First-principles data

ZrCr2Mn in F-43m; PBEsol; enthalpy of formation 0.15 eV/atom
Pb6HfO8 in Fm-3m, cubic; SevenNet-0 (machine-learned potential); enthalpy of formation -1.47 eV/atom
OsAgO4 in I-4; OFR2 (remark: doubtful: it includes the strain energy of another functional's geometry); enthalpy of formation -0.58 eV/atom
La2PdAl6 in P-3m1, trigonal; PET-MAD-S 1.6 (machine-learned potential); enthalpy of formation -0.58 eV/atom
Sr2Li2HfSe5 in C2/m, monoclinic; r²SCAN+D3(BJ); enthalpy of formation -1.86 eV/atom
Li4CuNCl2 in Immm, orthorhombic; PBEsol; enthalpy of formation -1.08 eV/atom
ordered BeCd0.5Hg0.5Se2 in I-4, tetragonal; PBEsol; enthalpy of formation -0.57 eV/atom
Ra2SeF2 in I4/mmm, tetragonal; HSE06 (remark: doubtful: it includes the strain energy of another functional's geometry); enthalpy of formation -3.17 eV/atom
BaSrInRh3O8 in R3m, rhombohedral; SevenNet-l3i5 (machine-learned potential); enthalpy of formation -1.40 eV/atom
Sc2ZrTiAu8 in I4/mmm; PBEsol; enthalpy of formation -0.72 eV/atom
SrWO4 in P2/c, monoclinic; r²SCAN; enthalpy of formation -2.83 eV/atom; vs observed: SrWO4 (I41/a): formation enthalpy = -398.3 kcal/mol (298 K)
Bi2Sn3P6 in R3m; HSE06; enthalpy of formation 0.13 eV/atom
scheelite-type ScVO4; PBEsol; enthalpy of formation -2.95 eV/atom
ZrNbMo in P3m1, trigonal; PBEsol; enthalpy of formation 0.02 eV/atom
Cu3In2 in C2/m, monoclinic; HSE06 (remark: doubtful: it includes the strain energy of another functional's geometry); enthalpy of formation 0.04 eV/atom
BaPdBiO6 in P312, trigonal; r²SCAN; enthalpy of formation -1.18 eV/atom
Rb2H2S in I4/mmm, tetragonal; LDA; enthalpy of formation -0.73 eV/atom
Hf3ZnAl2 in P4/mmm, tetragonal; PET-MAD-S 1.6 (machine-learned potential); enthalpy of formation -0.36 eV/atom
TaCo4Al5 in P4/mmm, tetragonal; SevenNet-0 (machine-learned potential); enthalpy of formation -0.58 eV/atom
Ta2Al3Si in Fmmm, orthorhombic; PBEsol; enthalpy of formation 0.02 eV/atom
ordered MgYCuAs0.5P1.5 in Cm, monoclinic; HSE06; enthalpy of formation -1.05 eV/atom
Ag3AsS4 in Pmn2_1, orthorhombic; r²SCAN+D4; enthalpy of formation -0.20 eV/atom
Hf2WAg in P4/mmm, tetragonal; HSE06; enthalpy of formation 0.04 eV/atom
HfTeHBr in R3m, rhombohedral; rVV10; enthalpy of formation -0.96 eV/atom